Calculated properties

compound & case & functional & remark & ε(0/-1) − E_VBM, 4H-SiC [eV] \\
\hline
C DB backed by three Si atoms near the 4H-SiC(11-20)/SiO2 interface & depth 0.9 Å in 4H-SiC, interface 1 & r2SCAN & one site in one model; the same calculation in HSE06 failed its lab check & 1.49 \\